the reaction Al(CH3)3Cl* + MoOCl2* → Al(CH3)2Cl* + MoO(CH3)Cl2* on Mo(110) / r²SCAN+rVV10//rev-vdW-DF2 (remark: this method puts whole depositions too far uphill; a pose with a barely broken bond is lower; a bond is so stretched that an adsorbate may be little more than its pieces) / energy of reaction with all species adsorbed separately: -1.01 eV
bare Ru(0001), reaction [C2H5O]* + HfCp(NMe2)3 → NMe2* + [C2H5O]Hf(C5H5)(NMe2)2 (HfCp(NMe2)3 = (cyclopentadienyl)tris(dimethylamido)hafnium) at a full inhibitor layer of ethanol (bound by EtOH → C2H5O* + ½ H2; 5.7 per nm²), less one molecule per cell,, 1.57 nm² cell / r²SCAN+rVV10 (remark: not checked against measurements) / final-state energy with products adsorbed, relative to reactants at infinite separation: -0.48 eV